Simulation summary

formula	space group	case	functional	remark	E_ads per H atom (vs. ½ H₂, negative = exothermic, ZPE excluded) [eV]
tungsten carbide (WC)	P-6m2, #187	unsupported 1.28-nm-thick nanosheet with (0001) faces, made, 9 atomic layers, W-terminated on both sides, ordered H adlayer of 6.8 atoms/nm² on the top surface	PBEsol on rescaled r²SCAN geometries	not checked against measurements	-0.93
silver (Ag)	Fm-3m, #225	unsupported 0.71-nm-thick nanosheet with (111) faces, made, slab of 3 atomic layers, ordered H adlayer (6.9 atoms/nm²) on the top surface	PBEsol on rescaled r²SCAN geometries	not checked against measurements	-0.02